Simulation summary

At the hybrid DFT (HSE06) level, a Sc substitutional on Ge in tetragonal ordered Ge$_{0.25}$Si$_{0.75}$ [P-4m2] (an ordered alloy) shows a nearest-neighbor Sc-Si distance (charge state +1) of 2.54 Å, a Sc dopant offset from the lattice site at q = +1 of 1.65 Å, a nearest-neighbor Sc-Si distance (charge state 0) of 2.60 Å, a Sc dopant offset from the lattice site at q = 0 of 0.34 Å, a nearest-neighbor Sc-Si distance (charge state -1) of 2.58 Å and a Sc dopant offset from the lattice site at q = -1 of 0.07 Å.